{"compound": "monoclinic MgCd2HgTe4", "space_group": "Pm", "system": "neutral point defect Mg_i, 32-site supercell, all Δμ = 0 relative to the elemental phases", "method": "DFT-HSE06", "defect formation enthalpy ΔH_f [eV]": -0.26}
{"compound": "scheelite-type CaMoO4", "space_group": "I41/a", "system": "(101) surface, 4.7 Å film", "method": "AM05", "EA [eV]": 2.41}